Simulation summary

Ru (space group P6_3/mmc), ordered alloy formed by replacing 1 out of every 16 Ru atoms with Ir, neutral Ru15Ir supercell, space group P-6m2, uniaxial tension along [0001], all other stress components relaxed / DFT (r2SCAN) / transverse strain (perpendicular to the load and to [2-1-10], at 11% tensile strain) -1.9 % / transverse strain (perpendicular to the load and to [2-1-10], at 12.5% tensile strain) -2.1 % / transverse strain (perpendicular to the load and to [2-1-10], at 15% tensile strain) -2.6 %
AlN, Zr_{Al}–H_{i}, charge 0, Cs symmetry, local vibrational mode: the highest of 3, mainly a stretch of Zr-H / DFT (r2SCAN) / share of the mode's kinetic energy (on the defect's H) 0.98 / angle of the motion from the c axis (for the defect's H) 75 degrees
InP, O_{P}–P_{In}, charge +3, atom: In with 3 P at 2.50 to 2.51 Å, 2.9 Å from the defect / HSE06 ΔSCF on r2SCAN geometries (remark: such values missed their lab check, which had only other elements; one k-point can split like atoms by about 0.3 eV) / core-level In 3d binding-energy shift (relative to the perfect crystal) 1.26 eV
bare Ga2O3(010) in its β phase, ordered monolayer of the phosphonic acid C10H6F17O3P (R-PO(OH)2 → RPO3H* + H*, R = 1H,1H,2H,2H-perfluorodecyl, H* on a surface anion), 2-molecule cell, 2.91 molecules/nm² / r2SCAN+rVV10 on rev-vdW-DF2 geometries (remark: not checked against measurements; the uncoated surface has a lower, rebuilt form; protons moved, so the layer isn't quite the equation's product; includes a rearrangement of the surface) / reaction energy per molecule (from the uncoated surface and the gas, negative if favourable) -5.03 eV